CdGe₃Mg₂O₆ (No. 8), at 3 GPa / DFT (PBEsol) / lattice parameter along the a axis 13.27 angstrom / b-axis lattice constant 3.032 angstrom / c 7.790 angstrom / ρ_calc 5.053 g/cc / ⟨dNN⟩ 1.943 angstrom / distance from germanium to the closest atom in its first coordination shell 1.883 angstrom
AlGa₂InO₆ (No. 146) / DFT (PBE) / lattice parameter along the a axis 5.143 angstrom / c 13.65 angstrom / ρ_calc 6.009 g/cc / ⟨dNN⟩ 1.953 angstrom / distance from gallium to the closest atom in its first coordination shell 1.949 angstrom / distance from Ga to its farthest first-shell neighbor 2.129 angstrom
AlCuSe₂ (No. 38), +2% biaxial strain in the (001) plane / rev-vdW-DF2 / lattice parameter along the a axis 3.626 angstrom / b-axis lattice constant 3.601 angstrom / c 12.84 angstrom / ρ_calc 4.923 g/cc / ⟨dNN⟩ 2.514 angstrom / distance from aluminum to the closest atom in its first coordination shell 2.414 angstrom [expt.: unstrained AlCuSe2 (chalcopyrite, I-42d): density = 4.7 g/cm³]
AuCuPtSn (No. 216) / DFT (PBE) / lattice parameter along the a axis 6.471 angstrom / ρ_calc 14.08 g/cc / ⟨dNN⟩ 2.802 angstrom
Cd₅SSe₄ (No. 160), +3% biaxial strain in the (001) plane / DFT (PBEsol) / lattice parameter along the a axis 4.397 angstrom / c 50.94 angstrom / ρ_calc 5.316 g/cc / ⟨dNN⟩ 2.621 angstrom / distance from sulfur to the closest atom in its first coordination shell 2.536 angstrom / distance from S to its farthest first-shell neighbor 2.619 angstrom
Co₂Ni₃Si₁₀ (No. 139), -3% biaxial strain in the (001) plane / DFT (PBEsol) / lattice parameter along the a axis 3.666 angstrom / c 27.68 angstrom / ρ_calc 5.132 g/cc / ⟨dNN⟩ 2.274 angstrom / distance from cobalt to the closest atom in its first coordination shell 2.252 angstrom / distance from Co to its farthest first-shell neighbor 2.305 angstrom
TaWN2 (Pmm2), Pmm2 order with 33% unlike pairs / DFT (PBEsol) / lattice parameter along the a axis 2.865 angstrom / b-axis lattice constant 2.885 angstrom / c 15.00 angstrom / ρ_calc 15.79 g/cc / ⟨dNN⟩ 2.192 angstrom
AlAsGaSb (No. 160), -3% biaxial strain in the (0001) plane / DFT (PBEsol) / lattice parameter along the a axis 4.046 angstrom / c 20.81 angstrom / ρ_calc 4.954 g/cc / ⟨dNN⟩ 2.479 angstrom / distance from aluminum to the closest atom in its first coordination shell 2.467 angstrom / distance from Al to its farthest first-shell neighbor 2.664 angstrom